DFT results

According to HSE06, O vacancy with added H near the amorphous HfO₂/amorphous InGa₃Zn₂O₈ interface (0.2 Å into the amorphous HfO2 from interface 1) (remark: one site in one model; shallow levels aren't counted; the passivant doesn't stay bonded at the defect; its depth differs with its charge) has a charge state stable throughout the band gap of amorphous InGa₃Zn₂O₈ of 3 e.